Simulation summary

formula, symmetry, case, theory, result
tetragonal AsMgRu, P4/nmm, "Co dopant on a Ru site, site fraction 1/8", GGA-PBEsol, substitution energy 0.19 eV
(10-10)-oriented hexagonal zirconium monoxide surface, -, film thickness 12.1 Å, HISS, work function 3.71 eV